DFT results

formula & space group & system & method & remark & ²⁷Al Fermi contact coupling A$_{iso}$ [MHz] & b(²⁷Al) = (A$_{∥}$ − A$_{iso}$)/2 [MHz] \\
\hline
α-alumina & R-3c & Al interstitial, charge 0, spin 1/2, about C3 symmetry, nucleus: Al with 3 O at 1.81 Å, part of the defect and with the most spin & PBEsol on HSE06 geometries & the state is in doubt; the isotropic part lacks core polarization & 732 & 31.0 \\